First-principles data

Crystal; System; Theory; Remark; E_form (q = +1, most stable site) [eV]; Formation energy at the most stable site in charge state -1 (hydride only at charge -1) [eV]
interstitial H in amorphous InGaZnO4; 168-atom sample no. 4, Fermi level at the conduction band minimum, against ½H2; r2SCAN; "a learned potential made the glass; not checked against measurements"; -1.22; 0.84